DFT results

CsB5O6(OH)4·2H2O in C2/c / r2SCAN+rVV10 / density of states effective mass of holes 8.7 mₑ / NV (300 K) 6.4e+20 cm⁻³ / VB1–VB2 splitting 0.00 eV
Na4GeSe4·14H2O in No. 5 / r2SCAN+rVV10 / density of states effective mass of holes 17 mₑ / NV (300 K) 1.8e+21 cm⁻³ / VB1–VB2 splitting 0.01 eV